| compound | space group | system | functional | energy of substitution [eV] |
|---|---|---|---|---|
| PtCuAl2 | P4mm, no. 99 | gold-on-platinum substitution, 1 in 8 | r2SCAN | 1.11 |